Calculated properties

Compound & System & Method & d_avg(Mn=O) [angstrom] & Mean number of hydrogen bonds accepted from the solute by outer-shell water molecules & Mean count of accepted hydrogen bonds from outer-sphere water \\
\hline
[MnO4]²⁻ in aqueous solution & tetrahedral, doublet & B3LYP-D4/C-PCM with 12 explicit outer waters & 1.640 & 0.0 & 8 \\